Crystal	System	Theory	Remark	Result
near-interface oxygen vacancy at SiO2/4H-SiC(11-20)	0.0 Å into the amorphous SiO2 from interface 1, total charge 0, reaction: Si-Si + H2 → Si-H + H-Si	r²SCAN+rVV10	one path at one site in one model; may include a change elsewhere in the stack; the reactants have a lower arrangement; not checked against measurements	forward reaction barrier 1.80 eV; energy difference between final and initial states, E_f − Ei 0.02 eV
4H-carborundum	C self-interstitial complexed with the O interstitial, 4H polytype, charge +2, Cs symmetry, local vibrational mode: the 2nd highest of 6 found about its light atoms	r2SCAN	further local modes may be missing	harmonic vibrational frequency shift on substituting ¹³C for the defect's ¹²C -18.4 cm^-1; harmonic wavenumber shift Δν on substituting ¹⁸O for ¹⁶O at the defect's oxygen site -1.8 cm^-1; change in harmonic wavenumber when one carbon-12 atom 1.43 Å from the defect's carbon is replaced by carbon-13 -16.6 cm^-1
first transition state in the aqueous cleavage of the Si-O bond of Si(OSiH3)F2-OSiH3 (a cluster model of SiO2) by water (helped by ethylenediamine)	3 further explicit waters, etchant at 1 mol/L, associative path; at this point: Si-O forms	B3LYP-D4/C-PCM	-	distance between the central Si and the leaving O 1.611 Å; imaginary frequency magnitude 117 cm^-1; length of the forming Si–O bond 2.390 Å; ∠(incoming group···central atom–leaving group) 81 °
aqueous-phase Si–N bond cleavage by H2O in the silicon nitride model cluster Si(NH2)2(OH)-NH2	model with 3 extra explicit waters, reacting associatively in pure water	ωB97M-V/C-PCM//B3LYP-D4	this method missed its lab check; the change with temperature is unreliable; ωB97M-V's Si-N barriers are far below those from measured etch rates	per-bond log10 TST rate (rate in s⁻¹) in water alone at T = 80 °C 1.1; per-bond log10 TST rate (rate in s⁻¹) in water alone at T = 160 °C 1.6
β-Ga2O3 (C2/m) with Ge on 4.17% of the Ga sites (1.6×10²¹ cm⁻³)	periodic array of neutral dopants, site beside 4 O, at the undoped r2SCAN lattice, site symmetry m, no spin-orbit coupling	LAK on r²SCAN geometries	the same calculation in HSE06 missed its lab check; another form is close in energy, and other methods may prefer it	theoretical host band gap change from the same number of free electrons alone (jellium countercharge, no dopant atoms) -0.009 eV; increase in the absorption threshold energy on adding the same number of electrons to the undoped host in jellium 1.345 eV; optical effective mass m*_opt of the dopant-free host with as many extra electrons and a uniform neutralizing background 0.482 m₀; bare free-carrier plasmon energy of the impurity-free host with the same number of added electrons in jellium 2.13 eV
bare NiSi(010), in the setting Pnma, whose b is the shortest axis versus amorphous SiO2 with 4.1 OH per nm²	initial uptake of MoOCl4 with no inhibitor, precursor at 10 Pa	transition-state theory on r²SCAN+rVV10 (no better than guessing on published processes)	this method missed its lab check on sticking probabilities; first steps on ideal surfaces, not a film's selectivity; one patch of a glass that a learned potential made; the slab has a lower form; this approach missed its lab check on selectivity; uptake on NiSi(010) may be too high	log10 of the uptake rate on NiSi(010) over that on SiO2 at 250 °C 1.2; log10 of the uptake rate on NiSi(010) over that on SiO2 at 400 °C 1.8; log10 of the uptake rate on NiSi(010) over that on SiO2 at 550 °C 2.3
SnF4(001) facet	reaction Sn* + 4 F* + 4 SiCl4(g) → Sn vacancy + SnCl4(g) + 4 SiFCl3(g) at a top Sn atom (originally bonded to 6 F), periodic surface cell, 1.65 nm² in area	HSE06-D3(BJ)//r²SCAN+rVV10	r2SCAN+rVV10 missed its lab check on which materials etch	ΔE_rxn per atom removed (overall reaction) 0.47 eV
H/Si(001)-(2×1), H-covered everywhere but the reaction site	reaction Si2H6(g) → SiH3* + SiH3* (dissociative adsorption; SiH3 goes to the Si atom and SiH3 to the Ga atom) at the two atoms of one dimer (bare Si and bare Ga), slab model with a 2.36 nm² lateral cell	transition-state theory on rev-vdW-DF2//r²SCAN+rVV10	r2SCAN+rVV10 missed its lab check on barriers	common logarithm of the rate constant in s⁻¹ for the adsorbed reactant to cross the barrier at 800 °C 10.2; common logarithm of the rate constant in s⁻¹ for the adsorbed reactant to cross the barrier at 1000 °C 10.6
clean TiN(100)	reaction SiMe3Cl → C3H8ClSi* + H* (by C-H scission, with the H going to the surface's N; SiMe3Cl = chlorotrimethylsilane), surface cell area 1.16 nm², p = 10 Pa	transition-state theory on r²SCAN+rVV10	this method missed its lab check on sticking probabilities; its electronic state is in doubt; with estimated vibrations	log10 of the frequency factor for reaction of the adsorbed molecule in s⁻¹ at 250 °C 12.4; log10[k(250 °C)/s⁻¹] for the adsorbed precursor state reacting 2.8
amorphous In-Ga-Zn oxide (In:Ga:Zn = 2:1:2)	H on metal at an O vacancy holding one H (charge -1; with two electrons trapped on metals)	r2SCAN	such values missed their lab check, which had only other elements; a learned potential made the glass; most sites may ionize in a larger cell; some sites aren't minima in HSE06; some sites include a lasting rearrangement of the glass; most sites are probably less stable than at charge +1	avg. absolute ²H QCC (C_Q, 10 sites) 0.061 MHz; lowest absolute value of C_Q(²H) across 10 sites 0.030 MHz; max abs(C_Q) for ²H over 10 sites 0.091 MHz; ²H NQCC (C_Q) magnitude scatter (1σ, N = 10 sites) 0.018 MHz
Rh(110) slab with a single Pt-for-Rh substitution at 1.2 Å depth	-	rev-vdW-DF2	-	height of Pt relative to the top atomic plane of the clean surface -1.16 Å; Pt displacement from the ideal lattice site 0.04 Å; d_min(Pt–Rh) 2.64 Å; net Bader charge of Pt -0.26 e; largest host-lattice atomic displacement u_max 0.04 Å
wurtzite ZnO with 8.33% Be on the cation sublattice	(0001) film, equibiaxial strain 0%, one SQS realization (Zn44Be4O48), single polarization domain	r²SCAN+rVV10	this method missed its lab check	piezoelectric charge constant d33,f of a clamped film, perpendicular to the film plane 5.48 pm/V